Calculated properties

Formula & Space group & Functional & Remark & P type limit above valence band [eV] & N type limit below conduction band [eV] \\
\hline
CuPt-ordered GaAs₀.₅P₀.₅ & - & r2SCAN with HSE06 band edges & - & -0.80 & 0.01 \\
ordered ZnSe₀.₂₅S₀.₇₅ & R3m, no. 160 & r2SCAN with HSE06 band edges & only lower bounds & -0.55 & 0.07 \\
Ag2MgGeS4 & I-4 & r2SCAN with HSE06 band edges & - & 0.49 & 0.85 \\
cubic perovskite cesium calcium fluoride & - & r2SCAN with HSE06 band edges & only lower bounds & 0.10 & 0.81 \\